| formula | symmetry | theory | result |
|---|---|---|---|
| Y$_{4}$SbAs$_{2}$Te | P2/m, #10 | r2SCAN+rVV10 | theoretical band gap 0.00 eV |
| MnRu3Al4 | I4/mmm | DFT (r2SCAN) | theoretical band gap 0.00 eV |
| C$_{5}$H$_{6}$N$_{2}$NiO$_{6}$ | P-1, #2 | r2SCAN+U+rVV10 | bulk over shear modulus 2.10; longitudinal sound speed 5.35 km/s; transverse sound speed 2.89 km/s; mean sound speed 3.22 km/s; Debye temperature 457 K; minimum lattice thermal conductivity 1.4 W/(m K) |
| Sr3Fe2N4 | Pnna | r2SCAN shifted to the HSE06 gap | refractive index at 589 nm (along a) 2.84; refractive index at 589 nm (along b) 3.35; refractive index at 589 nm (along c) 2.71 |